* Na2Ga2O2SSe (space group Pm, No. 6): HSE06 lattice parameter along the a axis 5.659 Å, b-axis length 3.748 Å, lattice parameter c 7.295 Å